DFT (r2SCAN) run on amorphous In-Ga-Zn-O (In:Ga:Zn = 5:1:6), O atom (bonded to 4 In at 2.13 to 2.23 Å), defect-free, quenched sample 1 (remark: such values missed their lab check; a learned potential made the glass) finished: C_Q (e²qQ/h) of ¹⁷O = 2.14 MHz, electric-field-gradient (EFG) asymmetry η = 0.42